{"compound": "Nb2Zr2CN3", "space_group": "P4mm, #99", "method": "DFT-HSE06", "density of states within about 0.2 eV of the Fermi level [states/eV per atom]": 0.283}
{"compound": "LiO", "space_group": "C2/m", "method": "DFT-PBEsol", "lattice constant a [Å]": 5.642, "lattice constant b [Å]": 3.493, "lattice constant c [Å]": 3.889, "density [g/cm³]": 2.158, "mean distance to the nearest neighbour [Å]": 1.732, "β of the conventional cell [°]": 112.9, "lab value": "LiO (hexagonal, P63/mmc): density = 2.31 g/cm³ (298 K)"}
{"compound": "NbBaP2O8", "space_group": "C2/m, #12", "system": "under uniaxial strain of +1.5% in the [100] direction", "method": "DFT-r2SCAN", "remark": "without LO-TO splitting", "highest zone-center phonon [cm-1]": 1183}
{"compound": "V2W2C3", "space_group": "Imm2", "method": "vdW-DF2", "remark": "doubtful: it includes the strain energy of another functional's geometry", "formation energy [eV/atom]": -0.16}
{"compound": "ScLaGe2O7", "space_group": "C2, #5", "method": "DFT-PBEsol", "formation energy [eV/atom]": -2.62}
{"compound": "In3Pd2", "space_group": "P-3m1, #164", "system": "under uniaxial strain of +1.2% in the [0001] direction", "method": "DFT-HSE06", "remark": "doubtful: the k-mesh, or the interpolation on it, may be too coarse; without LO-TO splitting", "highest zone-center phonon [cm-1]": 174}
{"compound": "ordered MgS0.5Se0.5", "space_group": "P-4m2, #115", "method": "DFT-r2SCAN", "calculated smallest direct gap [eV]": 3.476}
{"compound": "ordered K0.5Na0.5ZnP", "space_group": "P4mm, #99", "method": "r2SCAN+D3(BJ)", "volume [Å³/atom]": 20.3}
{"compound": "chromium diboride", "space_group": "P63/mmc, #194", "method": "DFT-PBEsol", "remark": "without LO-TO splitting", "highest zone-center phonon [cm-1]": 1063}
{"compound": "SnPb3S4", "space_group": "P4/mmm, #123", "method": "DFT-PBEsol", "volume [Å³/atom]": 25.2}
{"compound": "AlCuRu2", "space_group": "P4/mmm, #123", "method": "DFT-r2SCAN", "density [g/cm³]": 9.416, "mean distance to the nearest neighbour [Å]": 2.559, "lattice constant a [Å]": 4.157, "lattice constant c [Å]": 2.986, "mean distance from the Ru site to its 12 nearest neighbours [Å]": 2.686}
{"compound": "ordered LiNi2As1.5P0.5", "space_group": "Amm2, #38", "method": "DFT-r2SCAN", "longitudinal speed of sound in a polycrystal [km/s]": 4.720, "transverse speed of sound in a polycrystal [km/s]": 2.047, "elastic Debye temperature [K]": 282.2}
{"compound": "ordered Hg0.5Zn0.5Se0.5Te0.5", "space_group": "I212121, #24", "system": "8 GPa", "method": "r2SCAN+SOC", "volume [Å³/atom]": 25.4}
{"compound": "KICl", "space_group": "Cm, #8", "method": "HISS", "remark": "doubtful", "hole mass (harmonic mean over directions) [m_e]": 1.304}
{"compound": "Th3S3H3IBr2", "space_group": "Cm, #8", "method": "r2SCAN+rVV10", "formation energy [eV/atom]": -1.77}
{"compound": "rubidium aluminate", "space_group": "I-42d, #122", "method": "MACE-MPA-0 (machine-learned potential)", "elastic constant C44 [GPa]": 26.81, "Poisson's ratio (Hill average)": 0.311, "longitudinal speed of sound in a polycrystal [km/s]": 5.426, "transverse speed of sound in a polycrystal [km/s]": 2.842, "elastic Debye temperature [K]": 374.6}